First-principles data

1. reaction of [SbF2(OH)(H2O)2] with HF in water to give [SbF3(H2O)2] and H2O: DLPNO-CCSD(T)/CBS//B3LYP-D4 plus ωB97M-V/SMD solvation with no outer waters (remark: not checked against measurements, and ωB97M-V/SMD's mean absolute error on binding constants is 8.1 log units) logarithmic equilibrium constant log K at 25 °C 5.3
2. the aqueous equilibrium [TaO(OH)3(H2O)2] + Cl⁻ + H⁺ ⇌ [TaCl(OH)4(H2O)] + H2O: ωB97M-V/SMD//B3LYP-D4 with no outer waters and a literature proton hydration energy (remark: not checked against measurements, and ωB97M-V/SMD's mean absolute error on binding constants is 8.1 log units) logarithmic equilibrium constant log K at 25 °C 7.3, standard Gibbs free energy of reaction at 25 °C -41.7 kJ/mol
3. the aqueous equilibrium [Zr(OH)4(H2O)2] + H3PO4 ⇌ [Zr(HPO4)(OH)2(H2O)3] + H2O, ligand, in any protonation state: phosphate: r²SCAN-D4/SMD//B3LYP-D4 with 12 explicit outer waters (remark: not checked against measurements, and ωB97M-V/SMD's mean absolute error on binding constants is 1.8 log units) logarithmic equilibrium constant log K at 25 °C 6.8
4. ligand exchange [Hf(OH)4(H2O)2] + C6H8O7 → [Hf(C6H5O7)(OH)(H2O)3] + 2 H2O in water, ligand, in any protonation state: citrate: PBE0-D3(BJ)/SMD//B3LYP-D4 with 12 explicit outer waters (remark: not checked against measurements, and ωB97M-V/SMD's mean absolute error on binding constants is 1.8 log units) logarithmic equilibrium constant log K at 25 °C 15.5